Simulation summary

When a neutral H interstitial in SnGe14Si in R3m (48-atom cell, from the pure elements) is calculated with r²SCAN, the formation energy is 1.57 eV.

We ran LDA on neutral antisite In on the As sublattice in In2GaAsSb2 in P-4m2, #115 (24-atom cell, from the pure elements) (remark: doubtful: it includes the strain energy of another functional's geometry) and found that its formation energy is 1.45 eV.